CdZn4SeTe4 (R3m, #160)
functional: PET-OMat-S+D3(BJ) (machine-learned potential)
average volume per atom: 28.3 A^3/atom

Fr2LaAgBr6 (Fm-3m)
functional: r2SCAN+D3(BJ)
calculated widest band gap in the vicinity of the Fermi level: 3.740 eV
calculated electronic gap between occupied and empty levels: 3.740 eV

Si3GeS4Se4 (P1, #1)
functional: HSE06+D3
SiSSe–GeSSe mixing energy (P21/c endmembers as reference): -0.064 meV atom⁻¹

Nb5V (C2/m, #12), (110) surface plane, slab thickness = 12.2 Å
functional: r2SCAN+SOC
remark: doubtful: it includes the strain energy of another functional's geometry
surface formation energy: 2.47 J/m2

Y2C2Se (P-1, #2), point defect B_C (site 2 of 2), 1/12 substitution
functional: r2SCAN meta-GGA
electronic DOS in a window of about ±0.4 eV centered on the Fermi energy: 0.275 states/eV per atom

Ba2SrFe2SnO9 (P-3m1, #164)
functional: r2SCAN meta-GGA
density ρ: 6.499 g cm⁻³
mean nearest-neighbour distance: 2.118 Å
lattice constant a: 5.620 Å
cell parameter along the c axis: 6.881 Å
average distance between Sr and its 12 nearest neighbours: 2.782 Å
average distance between Ba and its 12 nearest neighbours: 2.825 Å

β-mercury sulfide, point defect Co_Hg, 1/16 substitution
functional: AM05
total spin magnetic moment of the cell: 3.015 Bohr magnetons
largest local magnetic moment (spin contribution): 2.155 Bohr magnetons

AgFeI4 (I-4, #82)
functional: WC
remark: not the ground state
formation enthalpy: -0.34 eV/atom

V4InAlC2 (P-6m2), neutral Al-on-V antisite (site 2 of 2), 32-atom cell
functional: TASK
electronic DOS in a window of about ±0.4 eV centered on the Fermi energy: 0.543 states/eV per atom

Y2Ge5 (Pmmn, #59), (100) surface plane, slab thickness = 5.8 Å
functional: r2SCAN meta-GGA
workfunction: 3.87 eV

SrAg2Al2 (I4/mmm, #139), (100) surface plane, slab thickness = 6.5 Å
functional: SCAN+rVV10
calculated band gap: 0.00 eV

Lu2MoO6 (I-42m, #121), (101) surface plane, slab thickness = 11.6 Å
functional: HSE06 hybrid DFT
calculated band gap: 4.76 eV

SrPb2SnO (P4/mmm)
functional: DFT-LDA
formation enthalpy: -1.03 eV/atom

CrPt5 (P4/mmm, #123), (110) surface plane, slab thickness = 7.7 Å
functional: r2SCAN meta-GGA
surface formation energy: 2.01 J/m2

ZrVTe4 (P2/m), sheet, 2 layers
functional: rVV10
energy of cleavage: 0.50 J/m2

Pd2Ni2GeSi (P4mm, #99), point defect Fe_Ni, 1/8 substitution
functional: DFT (PBEsol)
energy of substitution: 0.74 eV